compound & symmetry & theory & formation enthalpy [eV atom⁻¹] \\
\hline
hexagonal CoNiSi & P6_3/mmc, #194 & DFT (r2SCAN) & -0.3 \\